First-principles data

Formula & Space group & Case & Method & Remark & Isotropic HFCC for lanthanum-139 [MHz] & Lanthanum-139 axial hyperfine parameter b (with A∥ = a + 2b) [MHz] \\
\hline
hexagonal La2O3 & P-3m1, trigonal & zirconium-vacancy pair (Zr_La–V_O), charge +2, spin 1/2, on the O site with 4 La at a mean 2.39 Å, about C3v symmetry, nucleus: La with 7 O at 2.35 to 2.93 Å, 3.82 Å from the atom with the most spin, mean of 6 alike & HSE06 hybrid DFT & hardly checked against measurements for such a metal; the orbital term is left out, and may be large; the isotropic part lacks core polarization & 10.6 & 0.27 \\